formula; symmetry; case; method; result; measured
rhombohedral BiN3W; R3c; -; DFT-r2SCAN; volume per atom 13.2 Å³/atom; -
cubic ordered Hg0.5Zn0.5; P213; -; DFT-r2SCAN; net magnetization 0.00 μB/atom; -
skutterudite Os4Sb12Sr; -; -; DFT-r2SCAN; calculated Eg 0.00 eV; band gap 0 eV (filled skutterudite, a metal, no gap)
tetragonal AuNiZn; P4mm; -; DFT-r2SCAN; "mass density 13.02 g cm⁻³; cohesive energy (E_coh) 3.32 eV/atom; N(EF) 0.38 per eV per atom"; -
LaZnGaO4; I-4; -; DFT-r2SCAN; static dielectric constant 16.8; -
KCO3; P21/c; -; DFT-HSE06; calculated Eg 6.50 eV; -
tetragonal GeHfSiZn; P4/nmm; -; DFT-r2SCAN; volume per atom 16.3 Å³/atom; -
rhombohedral O8P2RbTa; R-3; temperature: 300; Boltzmann equation in PET-MAD, on a structure that the potential relaxed and DFT didn't; "wave-like tunneling fraction of κL at 300 K from the Boltzmann transport equation with a machine learning potential 14 %; four-phonon scattering rate normalized to the total rate for heat-carrying phonons at 300 K (BTE with MLP force constants) 16 %; phonon mean free path at which the normalized cumulative κL reaches 0.5 (BTE with an MLFF, T = 300 K) 5.6 nm"; -
hexagonal AsKSn; P63mc; -; r²SCAN+rVV10 with independent particles and r²SCAN+rVV10's gap; "high-frequency dielectric constant ε∞ in the independent-particle approximation 9.62; polarization anisotropy of the absorption onset 0.74 eV"; -
cubic CsI3Sr; Pm-3m; -; DFT-r2SCAN; net magnetization 0.00 μB/atom; -
trigonal BF7Sn2; P3m1; -; DFT-r2SCAN; formation energy -2.69 eV/atom; -
UHfC2; I41/amd; -; DFT-r2SCAN; net magnetization 0.00 μB/atom; -